Simulation summary

At the harmonic transition-state theory on rev-vdW-DF2 level, the reaction HCHO* → CH2* + O* on Ru(0001) precovered with 2.9 CH2CHCH2 per nm² (1.02 nm² cell) (remark: this method missed its lab check on clean surfaces' barriers) shows a log₁₀ of the forward rate constant k_f (s⁻¹) at 200 °C of 3.5, a log₁₀ of the forward rate constant k_f (s⁻¹) at 300 °C of 5.2, a log₁₀ of the forward rate constant k_f (s⁻¹) at 400 °C of 6.4 and a 300 °C reverse rate constant per site at unit coverages, log10(k/s⁻¹) of -4.0.

According to harmonic transition-state theory on RPBE//rev-vdW-DF2, loss of one H atom from adsorbed CH2NH2 to the surface, forming CHNH2* and H*, on Al-terminated NiAl(100) has a log₁₀ of the forward rate constant k_f (s⁻¹) at 200 °C of -0.6, a log₁₀ of the forward rate constant k_f (s⁻¹) at 300 °C of 1.9, a log₁₀ of the forward rate constant k_f (s⁻¹) at 400 °C of 3.7 and a 300 °C reverse rate constant per site at unit coverages, log10(k/s⁻¹) of 3.7.

According to harmonic transition-state theory on RPBE//rev-vdW-DF2, the reaction Al(C2H5)2(EtCp)* → Al(C2H5)(EtCp)* + C2H5* on Al/Ir-terminated IrAl(110) (remark: an adsorbate's ring lies on the surface, and has nearly left its metal) has a log₁₀ of the forward rate constant k_f (s⁻¹) at 200 °C of 9.0, a log₁₀ of the forward rate constant k_f (s⁻¹) at 300 °C of 9.8, a log₁₀ of the forward rate constant k_f (s⁻¹) at 400 °C of 10.4 and a 300 °C reverse rate constant per site at unit coverages, log10(k/s⁻¹) of 4.8.

At the harmonic transition-state theory on rev-vdW-DF2 level, the reaction Al(hfac)I* → AlI* + hfac* on Al/Cu-terminated η2-CuAl(001) (axes b < c < a) (hfac: hexafluoroacetylacetonate) (remark: this method missed its lab check on barriers; the barrier may be too low, as DFT didn't follow the whole path) shows a log₁₀ of the forward rate constant k_f (s⁻¹) at 200 °C of -3.7, a log₁₀ of the forward rate constant k_f (s⁻¹) at 300 °C of -0.7, a log₁₀ of the forward rate constant k_f (s⁻¹) at 400 °C of 1.4 and a 300 °C reverse rate constant per site at unit coverages, log10(k/s⁻¹) of 5.8.

At the harmonic transition-state theory on r2SCAN+rVV10//rev-vdW-DF2 level, SiHCl3* → SiHCl2* + Cl*, Co/Si-terminated CoSi(100), 2.6 acac nm⁻² precoverage (1.56 nm² cell, acac: acetylacetonate) (remark: the same calculation in rev-vdW-DF2 missed its lab check on clean surfaces' barriers; a lower path may have been missed; DFT didn't follow the whole path; the slab's lower magnetic state isn't used) shows a log₁₀ of the forward rate constant k_f (s⁻¹) at 200 °C of -2.0, a log₁₀ of the forward rate constant k_f (s⁻¹) at 300 °C of 0.3, a log₁₀ of the forward rate constant k_f (s⁻¹) at 400 °C of 1.9, a 300 °C reverse rate constant per site at unit coverages, log10(k/s⁻¹) of -5.8 and a common logarithm of the reaction probability per surface collision from the gas phase at 300 °C, layer blocking not included of -11.3.

At the harmonic transition-state theory on rev-vdW-DF2 level, the reaction Si3H8* → SiH3SiH2SiH2* + H* on Si-terminated Mo3Si(110) precovered with 3.0 CO per nm² (1.35 nm² cell) (remark: this method missed its lab check on clean surfaces' barriers; it may split as it lands) shows a log₁₀ of the forward rate constant k_f (s⁻¹) at 200 °C of 11.2, a log₁₀ of the forward rate constant k_f (s⁻¹) at 300 °C of 11.6 and a log₁₀ of the forward rate constant k_f (s⁻¹) at 400 °C of 11.9.

At the harmonic transition-state theory on RPBE//rev-vdW-DF2 level, the reaction CoCp(CO)2* → Co(cyclo[CCHCHCHCH])(CO)2* + H* on Si-terminated CoSi2(111) precovered with 3.4 (Cp) per nm² (in-plane cell area 1.49 nm²) (remark: the barrier may be far too high, as the path may not begin at the reactant's lowest pose; the surface itself rearranges; the layer rearranges into a higher form than its reference, and a lower one may exist; the search may have missed a lower arrangement of the layer; may be too fast, as any rise to the separated fragments isn't counted; the reactant is unbound in this method, so this means little) shows a log₁₀ of the forward rate constant k_f (s⁻¹) at 200 °C of -25.5, a log₁₀ of the forward rate constant k_f (s⁻¹) at 300 °C of -19.4 and a log₁₀ of the forward rate constant k_f (s⁻¹) at 400 °C of -15.1.

According to harmonic transition-state theory on RPBE//rev-vdW-DF2, the reaction AlI3* → AlI2* + I* on Al-terminated γ-TiAl(110) precovered with 8.8 Cl per nm² (in-plane cell area 1.37 nm²) (remark: the surface itself rearranges; the layer rearranges into a higher form than its reference, and a lower one may exist; the layer has a lower arrangement that the search missed; the search may have missed a lower arrangement of the layer; may include a further rebuilding of the surface; the layer is metastable; may be too fast, as any rise to the separated fragments isn't counted) has a log₁₀ of the forward rate constant k_f (s⁻¹) at 200 °C of 7.9, a log₁₀ of the forward rate constant k_f (s⁻¹) at 300 °C of 8.7 and a log₁₀ of the forward rate constant k_f (s⁻¹) at 400 °C of 9.3.

According to harmonic transition-state theory on RPBE//rev-vdW-DF2, the reaction IrCp(CO)* → Ir(Cp)* + CO* on Ir(211) (remark: an adsorbate's ring lies on the surface, and has nearly left its metal) has a log₁₀ of the forward rate constant k_f (s⁻¹) at 200 °C of 7.5, a log₁₀ of the forward rate constant k_f (s⁻¹) at 300 °C of 8.5 and a log₁₀ of the forward rate constant k_f (s⁻¹) at 400 °C of 9.2.

According to harmonic transition-state theory on optB88-vdW//rev-vdW-DF2, the reaction AlH(hfac)* → Al(hfac)* + H* on Al/Cu-terminated θ-CuAl2(101) (hfac: hexafluoroacetylacetonate) (remark: the same calculation in rev-vdW-DF2 missed its lab check on barriers) has a log₁₀ of the forward rate constant k_f (s⁻¹) at 200 °C of 5.1, a log₁₀ of the forward rate constant k_f (s⁻¹) at 300 °C of 6.6, a log₁₀ of the forward rate constant k_f (s⁻¹) at 400 °C of 7.6 and a 300 °C reverse rate constant per site at unit coverages, log10(k/s⁻¹) of 8.9.

At the harmonic transition-state theory on rev-vdW-DF2 level, the breakdown of the acetylacetonate complex Al(N(CH3)2)2(acac) into Al(N(CH3)2)(acac) and N(CH3)2 (all adsorbed) on the aluminum/ruthenium-terminated (110) face of RuAl (acac: acetylacetonate) (remark: this method missed its lab check on barriers) shows a log₁₀ of the forward rate constant k_f (s⁻¹) at 200 °C of 4.3, a log₁₀ of the forward rate constant k_f (s⁻¹) at 300 °C of 5.9, a log₁₀ of the forward rate constant k_f (s⁻¹) at 400 °C of 7.0, a 300 °C reverse rate constant per site at unit coverages, log10(k/s⁻¹) of 4.8 and a log10 of the reaction probability per gas-surface collision at 300 °C of 0.0.

According to harmonic transition-state theory on optB88-vdW//rev-vdW-DF2, the reaction Ni(tmeda)Cl2* → Ni(CH3N(CH2)CH2CH2N(CH3)CH3)Cl2* + H* on Ni/Si-terminated NiSi(111) precovered with 7.8 Ni per nm² (1.54 nm² cell, tmeda: tetramethylethylenediamine) (remark: the same calculation in rev-vdW-DF2 missed its lab check on clean surfaces' barriers; an adsorbed state may be short-lived; it may split as it lands; may be too fast, as any rise to the separated fragments isn't counted) has a log₁₀ of the forward rate constant k_f (s⁻¹) at 200 °C of 2.0, a log₁₀ of the forward rate constant k_f (s⁻¹) at 300 °C of 3.9 and a log₁₀ of the forward rate constant k_f (s⁻¹) at 400 °C of 5.2.